First-principles data

Task: estimate the DFT (LDA) result for CoCr3NbTa (P2/m) (SL with (m, n) = (1, 1)) (remark: doubtful: it includes the strain energy of another functional's geometry).
Answer: formation energy per atom -0.10 eV per atom

Q: What does hybrid DFT (HSE06) give for GaAlCo2Rh2Mn2 (P-4m2) (SL with (m, n) = (2, 2))?
A: The magnetization M is 1.27 μ_B/atom.

Task: estimate the hybrid DFT (HSE06) result for AgInAu8La2 (P-4m2) (SL with (m, n) = (2, 2)).
Answer: N(E) within ~0.4 eV of E_F 0.360 states/eV per atom

Q: What does MACE-MPA-0 (machine-learned potential) give for Sc3LaAs4 (Cmmm)?
A: The average volume per atom is 22.9 Å³/atom.

Task: estimate the MACE-MPA-0 (machine-learned potential) result for Pt2Co2Ru2NbTa (Pmmm) (SL with (m, n) = (1, 1)).
Answer: formation energy per atom -0.39 eV per atom

Q: What does DFT (PBEsol) give for Zr2V3W (R-3m)?
A: The calculated energy band gap is 0.00 eV.

Task: estimate the DFT (LDA) result for an atomically thin sheet of SnNi2Te2 (double layer, interlayer rotation 180°, Te at the Ni top site).
Answer: calculated energy band gap 0.00 eV

Task: estimate the DFT (r2SCAN) result for NiSrS3 (P63/mmc).
Answer: average volume per atom 20.3 Å³/atom

Q: What does hybrid DFT (HSE06) give for NiCuAg2 (Cmmm) (SL with (m, n) = (1, 1)) (remark: doubtful: it includes the strain energy of another functional's geometry)?
A: The formation energy per atom is 0.19 eV per atom.

Task: estimate the MS1 result for AuCsSeS (P2/m) (SL with (m, n) = (4, 4)).
Answer: calculated energy band gap 1.42 eV

Task: estimate the DFT (PBEsol) result for Ag2SnAsS4 (P1).
Answer: N(E) within ~0.4 eV of E_F 0.366 states/eV per atom

Task: estimate the WC result for CdSr2Si (Amm2).
Answer: calculated energy band gap 0.00 eV